Calculated properties

Compound & Space group & System & Theory & Remark & Result \\
\hline
Zr6AlGaSe2 & Amm2 & - & r2SCAN & - & bulk modulus B 112 GPa \\
HfZrCS & #160 & (11-20) facet, film 6.7 angstroms in thickness & r2SCAN & - & mean NN distance 2.263 angstrom; distance between the top and bottom atomic planes of the slab 5.520 angstrom; minimum nearest-neighbour distance 2.129 angstrom \\
TiTa2NbC4 & #99 & (110) facet, film 8.8 angstroms in thickness & BEEF-vdW & doubtful: it includes the strain energy of another functional's geometry & γ_surf 1.61 J/m2 \\
RbLiGeF6 & #149 & - & PBEsol & - & formation energy from the elements -2.77 eV/atom \\
Cs2InCl5 & I4mm & - & r2SCAN & - & bulk modulus B 11 GPa \\
Hf3Co6B3SiGe2 & #42 & - & HSE06 & - & formation energy from the elements -0.40 eV/atom \\
Mn3Sn & #194 & Sn-site As, site fraction 1/6 & TM & - & density of states within about 0.4 eV of the Fermi energy 0.835 states/eV per atom; spin polarization P close to the Fermi level 11.71 %; net spin magnetization integrated over the cell 30.08 Bohr magnetons; maximum spin magnetic moment on a single atom 1.804 Bohr magnetons \\
La3TiPd12 & #123 & La-site Hf (site 1 of 2), site fraction 1/6 & PBEsol & - & density of states within about 0.4 eV of the Fermi energy 0.270 states/eV per atom \\